- CsNaAc2O4 (P6_3/mmc): r²SCAN magnetic moment per atom 0.00 Bohr magnetons per atom